formula & symmetry & system & functional & remark & result \\
\hline
gaseous GeMe3(NEt2) & - & name: (diethylamino)trimethylgermane & r2SCAN-D4//ωB97X-D3(BJ) & not checked against measurements & vertical IP 7.20 eV; adiabatic ionization energy 6.80 eV \\
gaseous ZnMe(CH2Ph) & - & name: (benzyl)(methyl)zinc & ωB97M-V//ωB97X-D3(BJ) & - & energy change of the cation on relaxation from the neutral geometry -0.35 eV \\
the gas-phase reaction GaF3 → GaF2 + F & - & - & PBE0-D3(BJ) & - & Ga-F bond distance to the departing ligand in the reactant complex 1.715 Å; total Wiberg-Mayer bond order to the leaving ligand 0.74; relaxed force constant (1/compliance constant) of the scissile bond 473 N/m; net charge on the dissociating ligand in the undissociated reactant from Bader analysis -0.69 e; electronic dissociation energy to unrelaxed fragments 492 kJ mol⁻¹ \\
a shorted capacitor of tetragonal (P4mm) BaTiO3 (001) between RuO2-ended SrRuO3(001) electrodes & - & 17 cation planes thick, ending in BaO, cubic perovskite SrRuO3 strained to fit the film, abrupt single-domain model, with Sr in place of all the outermost cations at its top interface, polarized toward the top interface, planes counted from the interface that the polarization points away from & r2SCAN+rVV10 & not checked against measurements & mean Bader charge per cation in cation plane 13 1.56 e; mean Bader charge per cation in cation plane 14 2.30 e; mean Bader charge per cation in cation plane 15 1.56 e; mean Bader charge per cation in cation plane 16 2.29 e; mean Bader charge per cation in cation plane 17 1.63 e \\
a-In–Ga–Zn–O with cation ratio In:Ga:Zn = 3:1:2 & - & O atom (neighbours Zn at 1.98 Å (which has 4 O), Zn at 2.08 Å (4 O), In at 2.14 Å (6 O), In at 2.16 Å (6 O)), defect-free, melt-quenched sample 6 & r2SCAN & not checked against measurements; a learned potential made the glass & O 1s binding energy shift in the initial-state approximation, relative to the O mean in the pristine film -0.04 eV \\
BaPtIn2 & Cmcm & r2SCAN structure, axes a < c < b & LAK + Boltzmann transport with a constant mean free path & the same calculation in r2SCAN missed its lab check; the mean Hall coefficient's sign depends on the scattering that is assumed & ordinary low-field Hall coefficient RH for B ∥ a at 295 K (negative for electrons) -4.79 ×10⁻¹⁰ m³/C; normal Hall coefficient at 295 K (low field along b, negative for n-type conduction) 2.55 ×10⁻¹⁰ m³/C; 295 K low-field ordinary Hall coefficient (B along c, electrons negative, holes positive) 0.607 ×10⁻¹⁰ m³/C; directionally averaged low-field Hall coefficient R0 at T = 295 K -0.544 ×10⁻¹⁰ m³/C \\
a-In–Ga–Zn–O with cation ratio In:Ga:Zn = 5:1:6 & - & Zn atom (bonded to 4 O at 1.90 to 2.42 Å), defect-free, melt-quenched sample 3 & r2SCAN & such values missed their lab check; a learned potential made the glass & C_Q(⁶⁷Zn) 42.6 MHz; electric-field-gradient (EFG) asymmetry η 0.18 \\
electron-attachment-induced cleavage of vapor-phase WCl5 into neutral WCl4 and the atomic chlorine anion & - & - & r2SCAN-D4//ωB97X-D3(BJ) & not checked against measurements & thermochemical onset at 0 K -0.65 eV \\